Computed values

Calculations on the [Cu(CH4N2S)(H2O)3]⁺ cation in water (distorted tetrahedral, singlet, ligand bound by 1 S; ligand, in any protonation state: thiourea) with B3LYP-D4/C-PCM with no outer waters yield a bond length between Cu and the ligand S atom of 2.225 Å, a distance from Cu to the nearest coordinated water oxygen of 2.136 Å and a largest Cu–O_w bond distance of 2.273 Å.